scandium gold silicide Sc<sub>2</sub>AuSi<sub>2</sub> [C2/m, monoclinic]
functional: r²SCAN
ρ × λ (worst axis): 33.1 ×10⁻¹⁶ Ω m²

C<sub>5</sub>H<sub>7</sub>N<sub>2</sub>O<sub>3</sub>PZn [P2<sub>1</sub>/c, monoclinic]
functional: r2SCAN+rVV10
second-order elastic constant C<sub>46</sub>: -2.8 GPa

intermetallic La<sub>3</sub>IrIn<sub>2</sub> [Cmmm, orthorhombic]
functional: r²SCAN
unscreened Drude plasma frequency ħω_p: 3.52 eV
minimum unscreened ħω_p over polarizations: 2.44 eV
lowest plasmon energy: 10.08 eV
plasmonic quality factor −ε<sub>1</sub>/ε<sub>2</sub> at 633 nm: 0.10
solar-weighted absorptance of an optically thick sample: 41 %
visible light transmittance of a 10 nm film: 25 %

SrCaBiSbO6 [P222]
functional: r²SCAN
n-type DOS effective mass: 0.63 m_e
effective conduction band density of states (300 K): 1.2e+19 per cm³
spacing of the two lowest CBs: 0.01 eV
effective mass of a hole (m*<sub>h</sub>): 1.3 m_e
m*<sub>DOS</sub>,h: 2.2 m_e
effective density of states at the valence band edge at 300 K: 8.2e+19 per cm³

intermetallic FePt<sub>2</sub>Au [R-3m, rhombohedral]
functional: r²SCAN
Fermi-level density of states: 0.57 per eV per atom

ScCoAsH [P4/nmm, tetragonal]
functional: r²SCAN
cell volume per atom: 12.1 Å^3/atom

intermetallic CrRh<sub>4</sub> [I4/m, tetragonal]
functional: r²SCAN
nearest-neighbour Cr–Rh distance: 2.67 Å

Ti2PtN [R-3m]
functional: r²SCAN
CIELAB lightness L*: 75
a* coordinate in CIELAB color space: 8
b*: -1
metric chroma C*<sub>ab</sub>: 8